Calculated properties

CoSi$_{2}$ [Fm-3m, #225] (fluorite-type structure, in compression along [100], other stresses relaxed) was studied in RPBE (remark: past the first instability in r2SCAN), where its true compressive stress at 26% compression equals 133.8 GPa, its true compressive stress at 28% compression equals 156.4 GPa and its true compressive stress at 30% compression equals 182.5 GPa.
Within r2SCAN, Ir [Fm-3m, #225] (in compression along [110], other stresses relaxed) is found to have a true compressive stress at 0.8% compression of 5.13 GPa, a true compressive stress at 2% compression of 13.7 GPa, a true compressive stress at 4% compression of 30.4 GPa, a true compressive stress at 6% compression of 50.2 GPa, a true compressive stress at 8% compression of 73.0 GPa and a true compressive stress at 10% compression of 98.9 GPa.
Within PBEsol, Si [Fd-3m, #227] (in compression along [100], other stresses relaxed) is found to have a true compressive stress at 0.8% compression of 0.96 GPa, a true compressive stress at 2% compression of 2.34 GPa, a true compressive stress at 4% compression of 4.46 GPa, a true compressive stress at 6% compression of 6.22 GPa, a true compressive stress at 8% compression of 7.58 GPa and a true compressive stress at 10% compression of 8.58 GPa.
Within RPBE, Si$_{3}$N$_{4}$ [P6$_{3}$/m, #176] (β-Si3N4-type structure, in compression along [2-1-10], other stresses relaxed) (remark: the structure may change to another form before the highest stress) is found to have a true compressive stress at 14.5% compression of 32.9 GPa, a true compressive stress at 14.8% compression of 33.2 GPa, a true compressive stress at 15% compression of 33.8 GPa, a true compressive stress at 15.2% compression of 34.2 GPa, a true compressive stress at 15.5% compression of 35.1 GPa and a true compressive stress at 15.8% compression of 35.8 GPa.
SiO$_{2}$ [P3$_{1}$21, #152] (α-quartz structure, in compression along [10-10], other stresses relaxed) was studied in r2SCAN, where its true compressive stress at 12% compression equals 12.3 GPa, its true compressive stress at 14% compression equals 15.1 GPa, its true compressive stress at 16% compression equals 18.2 GPa, its true compressive stress at 18% compression equals 21.4 GPa, its true compressive stress at 20% compression equals 24.5 GPa and its true compressive stress at 22% compression equals 26.4 GPa.
Within RPBE, TiN [Fm-3m, #225] (in compression along [100], other stresses relaxed) (remark: past the first instability in r2SCAN) is found to have a true compressive stress at 14% compression of 157.6 GPa, a true compressive stress at 16% compression of 199.6 GPa, a true compressive stress at 18% compression of 248.1 GPa, a true compressive stress at 20% compression of 304.5 GPa, a true compressive stress at 22% compression of 365.3 GPa and a true compressive stress at 24% compression of 425.2 GPa.
SiC [P6$_{3}$mc, #186] (4H polytype, in compression along [10-10], other stresses relaxed) was studied in PBEsol, where its true compressive stress at 0.8% compression equals 3.76 GPa, its true compressive stress at 2% compression equals 9.51 GPa, its true compressive stress at 4% compression equals 19.3 GPa, its true compressive stress at 6% compression equals 29.2 GPa, its true compressive stress at 8% compression equals 38.9 GPa and its true compressive stress at 10% compression equals 48.3 GPa.
TiSi$_{2}$ [Fddd, #70] (C54 structure, axes b < a < c, in compression along [010], other stresses relaxed) was studied in PBEsol (remark: past the first instability in r2SCAN), where its true compressive stress at 14% compression equals 53.8 GPa, its true compressive stress at 14.6% compression equals 54.4 GPa, its true compressive stress at 15.3% compression equals 54.3 GPa and its true compressive stress at 16% compression equals 52.1 GPa.
Mo [Im-3m] (in compression along [110], other stresses relaxed) was studied in r2SCAN, where its true compressive stress at 11% compression equals 31.5 GPa, its true compressive stress at 12% compression equals 32.0 GPa, its true compressive stress at 13% compression equals 31.4 GPa and its true compressive stress at 14% compression equals 28.3 GPa.
LiTaO$_{3}$ [R3c, #161] (LiNbO3-type structure, in compression along [2-1-10], other stresses relaxed) was studied in PBEsol, where its true compressive stress at 0.8% compression equals 1.60 GPa, its true compressive stress at 2% compression equals 4.03 GPa, its true compressive stress at 4% compression equals 8.09 GPa, its true compressive stress at 6% compression equals 11.9 GPa, its true compressive stress at 8% compression equals 15.6 GPa and its true compressive stress at 10% compression equals 19.0 GPa.
Within r2SCAN, HfO$_{2}$ [P2$_{1}$/c, #14] (baddeleyite structure, axes a < b < c, β = 100°, in compression along [010], other stresses relaxed) is found to have a true compressive stress at 0.8% compression of 2.09 GPa, a true compressive stress at 2% compression of 4.99 GPa, a true compressive stress at 4% compression of 10.1 GPa, a true compressive stress at 6% compression of 15.9 GPa, a true compressive stress at 8% compression of 22.2 GPa and a true compressive stress at 9% compression of 25.2 GPa.
LiNbO$_{3}$ [R3c, #161] (LiNbO3-type structure, in compression along [10-10], other stresses relaxed) was studied in RPBE, where its true compressive stress at 0.8% compression equals 1.04 GPa, its true compressive stress at 2% compression equals 2.83 GPa, its true compressive stress at 4% compression equals 6.31 GPa, its true compressive stress at 6% compression equals 10.2 GPa, its true compressive stress at 8% compression equals 14.4 GPa and its true compressive stress at 10% compression equals 18.9 GPa.
Ta [Im-3m, #229] (in compression along [111], other stresses relaxed) was studied in PBEsol (remark: past the first instability in r2SCAN), where its true compressive stress at 10% compression equals 25.2 GPa, its true compressive stress at 12% compression equals 36.4 GPa, its true compressive stress at 14% compression equals 50.7 GPa, its true compressive stress at 16% compression equals 67.9 GPa, its true compressive stress at 18% compression equals 89.1 GPa and its true compressive stress at 20% compression equals 116.2 GPa.
C [Fd-3m] (in compression along [111], other stresses relaxed) was studied in r2SCAN, where its true compressive stress at 24% compression equals 502.0 GPa, its true compressive stress at 26% compression equals 544.9 GPa, its true compressive stress at 27.2% compression equals 549.2 GPa, its true compressive stress at 27.7% compression equals 547.6 GPa, its true compressive stress at 28% compression equals 544.8 GPa and its true compressive stress at 28.5% compression equals 538.7 GPa.
NiSi [Pnma, #62] (MnP-type structure, axes b < a < c, in compression along [001], other stresses relaxed) was studied in RPBE (remark: the structure may change to another form before the highest stress; not well converged with the k-mesh, so an early peak may not be real), where its true compressive stress at 9.5% compression equals 8.14 GPa, its true compressive stress at 10% compression equals 8.07 GPa, its true compressive stress at 11% compression equals 8.17 GPa, its true compressive stress at 12% compression equals 8.81 GPa, its true compressive stress at 14% compression equals 9.88 GPa and its true compressive stress at 15% compression equals 10.0 GPa.
Within PBEsol, GaN [P6$_{3}$mc, #186] (wurtzite structure, in compression along [2-1-10], other stresses relaxed) is found to have a true compressive stress at 12% compression of 44.0 GPa and a true compressive stress at 14% compression of 53.5 GPa.
Within RPBE, Ge [Fd-3m, #227] (in compression along [111], other stresses relaxed) is found to have a true compressive stress at 12% compression of 14.4 GPa, a true compressive stress at 14% compression of 16.0 GPa, a true compressive stress at 16% compression of 16.8 GPa and a true compressive stress at 18% compression of 16.4 GPa.
Ru [P6$_{3}$/mmc, #194] (in compression along [2-1-10], other stresses relaxed) was studied in RPBE, where its true compressive stress at 12% compression equals 88.7 GPa.
Within r2SCAN, MoSi$_{2}$ [I4/mmm, #139] (C11b structure, in compression along [100], other stresses relaxed) (remark: past the first instability in r2SCAN) is found to have a true compressive stress at 12% compression of 50.2 GPa, a true compressive stress at 14% compression of 56.0 GPa, a true compressive stress at 15.1% compression of 57.1 GPa, a true compressive stress at 16% compression of 56.3 GPa, a true compressive stress at 16.2% compression of 23.6 GPa and a true compressive stress at 16.5% compression of 19.1 GPa.
WSi2 [I4/mmm] (C11b structure, in compression along [001], other stresses relaxed) was studied in PBEsol, where its true compressive stress at 12% compression equals 102.1 GPa, its true compressive stress at 14% compression equals 123.9 GPa and its true compressive stress at 16% compression equals 142.5 GPa.
Within PBEsol, W [Im-3m, #229] (in compression along [110], other stresses relaxed) is found to have a true compressive stress at 11.2% compression of 38.6 GPa, a true compressive stress at 12% compression of 38.5 GPa, a true compressive stress at 12.5% compression of 37.4 GPa, a true compressive stress at 13% compression of 35.4 GPa and a true compressive stress at 14% compression of 27.5 GPa.
Within PBEsol, AlN [P63mc] (wurtzite structure, in compression along [2-1-10], other stresses relaxed) is found to have a true compressive stress at 12% compression of 53.3 GPa and a true compressive stress at 14% compression of 66.4 GPa.
Within r2SCAN, RuAl [Pm-3m, #221] (in compression along [110], other stresses relaxed) (remark: run without spin, though a magnetic state lies lower at the highest stress) is found to have a true compressive stress at 0.8% compression of 2.47 GPa, a true compressive stress at 2% compression of 6.34 GPa, a true compressive stress at 4% compression of 13.1 GPa, a true compressive stress at 6% compression of 20.1 GPa, a true compressive stress at 8% compression of 26.8 GPa and a true compressive stress at 10% compression of 32.6 GPa.
Co [P63/mmc] (in compression along [10-10], other stresses relaxed) was studied in PBEsol, where its true compressive stress at 9% compression equals 23.3 GPa, its true compressive stress at 9.2% compression equals 22.9 GPa, its true compressive stress at 9.5% compression equals 22.2 GPa and its true compressive stress at 10% compression equals 14.5 GPa.
NiAl [Pm-3m, #221] (in compression along [110], other stresses relaxed) was studied in PBEsol, where its true compressive stress at 0.8% compression equals 1.67 GPa, its true compressive stress at 2% compression equals 4.05 GPa, its true compressive stress at 4% compression equals 7.77 GPa, its true compressive stress at 6% compression equals 11.0 GPa, its true compressive stress at 8% compression equals 13.6 GPa and its true compressive stress at 10% compression equals 15.2 GPa.
TaN [P-6m2, #187] (WC-type structure, in compression along [0001], other stresses relaxed) was studied in r2SCAN, where its true compressive stress at 0.8% compression equals 6.63 GPa, its true compressive stress at 2% compression equals 17.1 GPa, its true compressive stress at 4% compression equals 35.8 GPa, its true compressive stress at 6% compression equals 56.7 GPa, its true compressive stress at 8% compression equals 79.9 GPa and its true compressive stress at 10% compression equals 105.5 GPa.
Within RPBE, Ga$_{2}$O$_{3}$ [C2/m, #12] (β-gallia-type structure, axes b < c < a, β = 104°, in compression along [010], other stresses relaxed) (remark: past the first instability in r2SCAN) is found to have a true compressive stress at 12% compression of 39.2 GPa, a true compressive stress at 14% compression of 48.1 GPa and a true compressive stress at 14.4% compression of 49.0 GPa.
Al [Fm-3m] (in compression along [110], other stresses relaxed) was studied in r2SCAN (remark: past the first instability in r2SCAN), where its true compressive stress at 14% compression equals 39.3 GPa, its true compressive stress at 16% compression equals 50.3 GPa, its true compressive stress at 18% compression equals 63.2 GPa, its true compressive stress at 20% compression equals 78.3 GPa, its true compressive stress at 22% compression equals 96.0 GPa and its true compressive stress at 24% compression equals 116.4 GPa.